{"compound": "clean C54-TiSi2(001)", "system": "surface Ti atom (bonded to 8 Si, and to 2 C of the adsorbate; level with the adsorbate-free surface's top heavy atom) beside intact adsorbed C2H2, at a coverage of 0.64/nm²", "method": "RPBE ΔSCF on r2SCAN+rVV10 geometries", "remark": "its lab check passed, but had no case like this; the thin slab distorts; the surface is metastable, as it has a lower form; its calibration, in a metal, may not carry over", "Ti 2p3/2 BE (vs. E_F, one-point calibration to experiment) [eV]": 453.71}
{"compound": "substitutional gold on an tungsten site in a-W36Si14N50", "system": "site-averaged", "method": "PBEsol on r2SCAN geometries", "remark": "not checked against measurements; a learned potential made the glass; some hops differ from the host atom's; only 1 site gave a value; sites were chosen for an easy hop of the host's atom", "vacancy-assisted diffusion activation energy measured from the W self-diffusion value (difference of migration barriers, less the binding to the vacancy) [eV]": -0.75}
{"compound": "amorphous In-Ga-Zn oxide (In:Ga:Zn = 5:1:6)", "system": "Zn atom (neighbours O at 1.92, 1.94 and 1.97 Å; H at 1.86 Å; nearest metal Zn at 2.95 Å; 1.86 Å from the defect) at an O vacancy holding one H (charge 0; as H on metal; the missing O was bonded to 2 In and 2 Zn; nearest metals In at 1.6 Å, In at 2.1 Å, Zn at 2.3 Å, Zn at 3.1 Å and Zn at 3.5 Å)", "method": "LAK on r2SCAN geometries", "remark": "not checked against measurements; a learned potential made the glass; it may ionize in a larger cell; the isotropic part lacks core polarization; this form is never the stable one in HSE06", "a_iso(⁶⁷Zn) [MHz]": 22.4, "⁶⁷Zn hyperfine principal value (smallest in magnitude) [MHz]": 19.7, "⁶⁷Zn hyperfine principal value (intermediate in magnitude) [MHz]": 20.1, "⁶⁷Zn HFC tensor principal value of greatest magnitude [MHz]": 27.4}
{"compound": "wurtzite Al0.67Sc0.33N(0001) thin-film capacitor with its top and bottom W(110) electrodes shorted together", "system": "8 cation planes thick, ordered alloy with zigzag chains of the rarer cation, bcc W strained to fit the film, abrupt single-domain model, with 2/3 N added for each outermost cation at its top interface, polarized toward the top interface, at the interface that the polarization points away from", "method": "r2SCAN+rVV10", "remark": "not checked against measurements", "number of contacts from film Sc to electrode W, normalized by interface area [per nm²]": 15.7, "minimum distance between Sc in the film and W in the electrode [angstrom]": 2.71, "mean contact distance d(Sc_film–W_electrode) [angstrom]": 3.31}
{"compound": "Cd-doped wurtzite ZnS with Cd on 25% of cation sites", "system": "fully relaxed, one Zn36Cd12S48 SQS, uniform switching through the layered hexagonal (P6_3/mmc) structure", "method": "r2SCAN meta-GGA", "remark": "the same calculation in r2SCAN+rVV10 missed its lab check; real films switch at far lower fields", "forward intrinsic coercive field (maximum-slope estimate from the switching path) [MV/cm]": 30.2, "intrinsic E_c from the steepest slope of the path (backward) [MV/cm]": 29.3}
{"compound": "LaAlO3 with an amorphous structure", "system": "one Kr atom, most stable location in one simulation box, center-to-nearest-atom distance in undisturbed glass: 2.18 Å, shortest contact: Kr···O 2.83 Å", "method": "rev-vdW-DF2 on r2SCAN+rVV10 geometries", "remark": "not checked against measurements; a learned potential made the glass; bonds of the glass change; the energy may include a settling of the glass", "ΔE_sol (free gas → dissolved state, negative if exothermic) [eV]": 1.67}
{"compound": "Br-doped In2O3 (Ia-3, 4.8×10²⁰ cm⁻³, 1.04% of O sites substituted)", "system": "periodic neutral impurities, r2SCAN lattice of the undoped host, spin-orbit coupling neglected", "method": "r2SCAN meta-GGA", "remark": "not checked against measurements", "electron Fermi energy (E_F − E_c) from the unperturbed host band structure at the same carrier concentration [eV]": 0.845, "rigid-band density of states at the Fermi level of the undoped host at the same electron concentration [per eV per cm³]": 1.1e+21}
{"compound": "fluorinated bixbyite Y2O3(111) at a bridging F coverage of 3.1 nm⁻²", "system": "etch step *YF2 + *O + HF(g) + HF(g) → *YF2-F + *O-H + HF(g) (HF splitting its H-F bond over YF2 and O, with a second HF as the proton's relay), lateral cell size: 1.94 nm²", "method": "rev-vdW-DF2//r2SCAN+rVV10", "remark": "not checked against measurements; a barrierless path may exist; a higher saddle may lie on the way; no saddle was found", "kinetic barrier from the starting point of the reaction pathway [eV]": 1.15}